When the (001) Ba2In surface (Pnma) (top layer Ba, then In) is calculated with r2SCAN meta-GGA, the outer atoms move out from slab middle (Ba) is 0.03 Å. We ran r2SCAN meta-GGA on the (001) γ-SrRh2As2 surface (top layer a half-occupied layer of Sr, then As) and found that its outer atoms move out from slab middle (Sr) is -0.52 Å.